Calculated properties

* MnPt5 in Cmmm, ε_biax = +1% in the (010) plane: DFT-r2SCAN longest center-to-vertex distance in the Mn coordination polyhedron 2.793 Å, strain along the (010) plane normal -1.237 %